Calculations on tetragonal TaAuF$_{6}$ (P4$_{2}$/mcm, no. 132) with r²SCAN yield a m$_{e}$* of 0.71 m0.
With GGA-PBEsol, we obtain for hexagonal GaFe$_{3}$C$_{2}$ (P6$_{3}$/mmc, no. 194) a min. optical phonon freq. at Γ (imag. as negative) of 55.00 cm-1.
With LDA, we obtain for trigonal HfBaAs$_{2}$O$_{8}$ (P$\bar{3}$m1, no. 164) (at the lattice parameters of BaHfP$_{2}$O$_{8}$) (remark: doubtful) a hole effective mass (harmonic mean over directions) of 3.148 m0.
With SevenNet-0+D3(BJ) (machine-learned potential), we obtain for Cs2K2Zn4Sb3P (Cm) (+0.8% uniaxial strain along [001]) a cell volume per atom of 30.8 A^3/atom.